First-principles data

With ωB97M-V//ωB97X-D3(BJ), we obtain for the gas-phase dissociation SiF3(acac)⁻ → SiF2(acac) + F⁻ (acac: acetylacetonato) (remark: not checked against measurements) a fragmentation energy at 0 K of 2.91 eV.
With ωB97M-V//ωB97X-D3(BJ), we obtain for TaCl5(PH3)⁻(g) → TaCl4(PH3)(g) + Cl⁻(g) (remark: not checked against measurements) a fragmentation energy at 0 K of 2.52 eV.
Calculations on the reaction Ga(CF3)⁺(g) → Ga⁺(g) + CF3(g) with ωB97M-V//ωB97X-D3(BJ) (remark: not checked against measurements) yield a fragmentation energy at 0 K of 0.23 eV.
With ωB97M-V//ωB97X-D3(BJ), we obtain for bond scission of BeI⁺ in vacuum leading to separated Be⁺ and I (remark: not checked against measurements) a fragmentation energy at 0 K of 3.05 eV.
Calculations on the reaction TeS⁻(g) → Te(g) + S⁻(g) with ωB97M-V//ωB97X-D3(BJ) (remark: not checked against measurements) yield a fragmentation energy at 0 K of 3.09 eV.
Calculations on the gas-phase dissociation BH(NHMe)2⁺ → BH(NHMe) + NHMe⁺ (rearranged) with ωB97M-V//ωB97X-D3(BJ) (remark: not checked against measurements) yield a fragmentation energy at 0 K of 2.97 eV.
Calculations on the gas-phase dissociation BHEt⁺ → BEt + H⁺ with ωB97M-V//ωB97X-D3(BJ) (remark: not checked against measurements) yield a fragmentation energy at 0 K of 9.84 eV.
With ωB97M-V//ωB97X-D3(BJ), we obtain for the gas-phase dissociation SnMe(OH)2⁻ → Sn(OH)2⁻ + CH3 (remark: not checked against measurements) a fragmentation energy at 0 K of 2.56 eV.
Calculations on the gas-phase dissociation NiCp(OH)⁺ → NiCp + OH⁺ with ωB97M-V//ωB97X-D3(BJ) (remark: not checked against measurements; spin-contaminated) yield a fragmentation energy at 0 K of 8.72 eV.
Calculations on the gas-phase dissociation GaMe2(hfac)⁻ → GaMe(hfac)⁻ + CH3 (hfac: hexafluoroacetylacetonato) with ωB97M-V//ωB97X-D3(BJ) (remark: not checked against measurements; a ground state's spin is unsure) yield a fragmentation energy at 0 K of 3.34 eV.
With ωB97M-V//ωB97X-D3(BJ), we obtain for the gas-phase dissociation Co(allyl)(CO)3⁺ → Co(allyl)(CO)2⁺ + CO (remark: not checked against measurements; far from the other functionals; the double hybrid and the other functionals disagree) a fragmentation energy at 0 K of 0.69 eV.
With ωB97M-V//ωB97X-D3(BJ), we obtain for OH elimination from gaseous Ni(OH)2⁺ yielding Ni(OH)⁺ (remark: not checked against measurements) a fragmentation energy at 0 K of 2.13 eV.
With ωB97M-V//ωB97X-D3(BJ), we obtain for the gas-phase dissociation SnCl3(OPh)⁺ → SnCl2(OPh)⁺ (rearranged) + Cl (remark: not checked against measurements) a fragmentation energy at 0 K of 2.69 eV.
With ωB97M-V//ωB97X-D3(BJ), we obtain for the gas-phase dissociation SnCl3(dmae)⁺ (rearranged) → SnCl3⁺ + dmae (dmae: 2-dimethylaminoethoxo) (remark: not checked against measurements) a fragmentation energy at 0 K of 4.14 eV.
With ωB97M-V//ωB97X-D3(BJ), we obtain for the gas-phase dissociation InMe2(OSiH3)⁻ → InMe(OSiH3)⁻ + CH3 (remark: not checked against measurements) a fragmentation energy at 0 K of 1.40 eV.
With ωB97M-V//ωB97X-D3(BJ), we obtain for the gas-phase reaction SnOI⁻ → SnI⁻ + O (remark: not checked against measurements) a fragmentation energy at 0 K of 5.15 eV.
With ωB97M-V//ωB97X-D3(BJ), we obtain for the gas-phase dissociation NbO(OMe)⁻ → NbO + OCH3⁻ (remark: not checked against measurements; a ground state's spin is unsure) a fragmentation energy at 0 K of 3.76 eV.
With ωB97M-V//ωB97X-D3(BJ), we obtain for the gas-phase dissociation SnMe3(OiPr)⁻ → SnMe2(OiPr) + CH3⁻ (remark: not checked against measurements; the ion is at best metastable) a fragmentation energy at 0 K of 2.57 eV.
With ωB97M-V//ωB97X-D3(BJ), we obtain for the gas-phase dissociation SiMe2(OSiH3)⁺ → SiMe2 + SiH3O⁺ (rearranged) (remark: not checked against measurements) a fragmentation energy at 0 K of 4.60 eV.
With ωB97M-V//ωB97X-D3(BJ), we obtain for the gas-phase dissociation TiCl3(NH3)⁺ → TiCl3 + NH3⁺ (remark: not checked against measurements; unsure, as CCSD(T) disagrees) a fragmentation energy at 0 K of 3.79 eV.
With ωB97M-V//ωB97X-D3(BJ), we obtain for the gas-phase dissociation PH2Cl⁺ → PHCl + H⁺ (remark: not checked against measurements) a fragmentation energy at 0 K of 7.06 eV.
Calculations on the gas-phase dissociation CNMe⁻ (in loosely held pieces) → NMe + C⁻ (parent molecule: methyl isocyanide) with ωB97M-V//ωB97X-D3(BJ) (remark: not checked against measurements; the ion is at best metastable; a dipole-bound anion wouldn't show in this basis) yield a fragmentation energy at 0 K of 7.24 eV.
Calculations on the gas-phase dissociation WO2H(OiPr)⁻ → WO2(OiPr) + H⁻ with ωB97M-V//ωB97X-D3(BJ) (remark: not checked against measurements) yield a fragmentation energy at 0 K of 3.94 eV.
With ωB97M-V//ωB97X-D3(BJ), we obtain for the gas-phase reaction TaFCl2⁻ → TaCl2⁻ + F (remark: not checked against measurements; a ground state's spin is unsure) a fragmentation energy at 0 K of 5.99 eV.